## InTeS2(10-10) surface [#166], 5.4 Å thin film
optB86b-vdW results
WF: 5.21 eV